First-principles data

| Compound | Case | Method | Remark | Result |
|---|---|---|---|---|
| Si(100)(2×1) with 0.5 ML OH and 0.5 ML H paired on each dimer, with OH confined to one side of the row | C atom (in a molecule with no bond to the surface; bonded to O and 2 C) of intact adsorbed acetone, θ = 0.85 nm⁻² | HSE06 ΔSCF on r2SCAN+rVV10 geometries | the surface is metastable, as it has a lower form; at best metastable, as a reacted form is lower; less sure, as electrons probably drifted into a level that the hole pulls down; a charge-transfer final state, so the main line may lie higher | C 1s core-level binding energy (CLBE, from the surface's pre-adsorption vacuum level, aligned to one measured peak) 292.29 eV |
| Ca-doped antipolar orthorhombic Pbca ZrO2 with 6.25% Ca on the cation sites and 3.12% charge-compensating O vacancies on the O sites | epitaxial constraint: polar phase (001), biaxial strain +2%, orientation of lowest energy for this phase, 1 SQS, Zr30Ca2O62 | HSE06 on r2SCAN+rVV10 geometries | not checked against measurements; the polar phase is strongly distorted | highest occupied energy level vs. that of the ferroelectric Pca2_1 film, aligned on the anions -0.13 eV; conduction band minimum relative to that of the polar Pca21 film (aligned at the anions) -0.27 eV |
| amorphous In-Ga oxide (In:Ga = 1:5) | O atom (bonded to 1 In and 2 Ga; 3.29 Å from the defect) at an O vacancy holding one H (charge +1; as H on metal; the missing O was bonded to 1 In and 2 Ga; nearest metals Ga at 1.7 Å, Ga at 1.8 Å, In at 2.6 Å, Ga at 3.3 Å and In at 3.7 Å) | LAK on r2SCAN geometries | such values missed their lab check; a learned potential made the glass | C_Q(¹⁷O) 5.69 MHz |
| hydroxylated hexagonal La2O3(0001), with 10.0 OH per nm² | N atom (in C7H12NOZr; bonded to 2 C and Zr; accepting an H bond from O) of the adsorbed product of the step O-Zr(C5H5)(NMe2)2* + H2O → O-Zr(C5H5)(NMe2)(OH)* + HNMe2 (earlier: ZrCp(NMe2)3 binds at O-H and loses NMe2 as HNMe2), coverage 0.83 per nm² | r2SCAN ΔSCF on r2SCAN+rVV10 geometries | not checked against measurements; one of several forms of this termination; the surface is metastable, as it has a lower form; the product may have lower forms; a little less sure, as it converged slowly | N 1s core-level binding-energy shift relative to N bonded to 2 C and Zr in gaseous ZrCp(NMe2)3, averaged over 3 such atoms -1.89 eV; final-state (screening) part of the N 1s shift (relative to N bonded to 2 C and Zr in gaseous ZrCp(NMe2)3, a mean over 3 such atoms) -0.71 eV |
| amorphous Ga2O3 | O atom (bonded to 3 Ga at 1.85 to 1.92 Å) (the higher in coupling of 2 such), defect-free, quenched sample 6 | LAK on r2SCAN geometries | such values missed their lab check; a learned potential made the glass | C_Q(¹⁷O) 6.04 MHz |
| unpassivated RuAl(110) surface | etch step CF4(g) → CF3 (on 2 Ru) + F (on 1 Al and 1 Ru) (CF4 breaking its C-F bond), A = 1.00 nm² per surface cell | rev-vdW-DF2//r2SCAN+rVV10 | not checked against measurements; its electronic state is in doubt; r2SCAN+rVV10's magnetism here may be an artefact | adsorption energy before reaction (negative if bound) -0.14 eV; E(product) − E(separated reactants) -1.18 eV |
| a-Si3N4 slab carrying 4.3 F and 4.3 NH per nm² of surface | etch step ClF3(g) → ClF2 (on a further N) + F (on the site's own Si), with none of the surface's bonds parted (the first reaction of ClF3 near the Si-N back bond of (*N)SiF3; once the site has reacted with 2 HF), site Si initially bonded to F (1.57 Å), F (1.58 Å), F (1.58 Å) and N (1.67 Å), 1.16 nm² cell | rev-vdW-DF2//r2SCAN+rVV10 | not checked against measurements; its edge-sharing tetrahedra may be unusually reactive; one patch of a glass that a learned potential made; one site of one small amorphous model; the product is barely a minimum; the surface is metastable, as it has a lower form | E(product) − E(separated reactants) -1.13 eV |
| amorphous Ga-Zn oxide (Ga:Zn = 2:1) | Zn atom (bonded to 4 O; 3.24 Å from the defect) at an O vacancy holding one H (charge +1; as H on metal; the missing O was bonded to 3 Ga; nearest metals Ga at 1.6 Å, Ga at 2.2 Å, Ga at 2.7 Å, Zn at 3.2 Å and Ga at 3.5 Å) | DFT (r2SCAN) | not checked against measurements; a learned potential made the glass; without the cell's charged background, about 0.2 eV higher per unit of positive charge; with the core hole its sign may differ | initial-state contribution to the Zn 1s binding energy shift from the average over Zn atoms in the defect-free film -0.29 eV; initial-state ΔBE(Zn 1s) vs. the same atom without the defect -0.05 eV |